Calculated properties

monoclinic HfO2, complex of sulfur incorporated on the oxygen sublattice and titanium incorporated on the hafnium sublattice, charge -2, spin 1, on the O site with 3 Hf at a mean 2.08 Å, about C1 symmetry, nucleus: O with 2 Hf at 1.99 to 2.03 Å and 1 Ti at 2.19 Å, 2.19 Å from the atom with the most spin / HSE06 / ¹⁷O Fermi contact term 2.08 MHz / A_dip(¹⁷O) (A∥ = A_iso + 2A_dip) -0.55 MHz / ¹⁷O quadrupolar coupling constant CQ 1.20 MHz / η_EFG 0.62 / Voronoi spin population of the atom 0.034 electrons / integrated s spin density inside the atomic PAW sphere -0.001 electrons